Computed values

NiScF5 in C2/c by r²SCAN+U -> electron DOS effective mass 14 mₑ, CB effective density of states at 300 K 1.3e+21 cm⁻³, gap to the next-higher conduction band in the same spin channel 0.21 eV, effective mass of holes 22 mₑ, mdh* 22 mₑ, NV (300 K) 2.6e+21 cm⁻³
CoMnAlO4 in P4122 by r²SCAN+U -> electron DOS effective mass 1.7 mₑ, CB effective density of states at 300 K 5.6e+19 cm⁻³, gap to the next-higher conduction band in the same spin channel 0.00 eV, energy distance to the bottom of the conduction band of opposite spin 2.06 eV, effective mass of holes 3.4 mₑ, mdh* 2.4 mₑ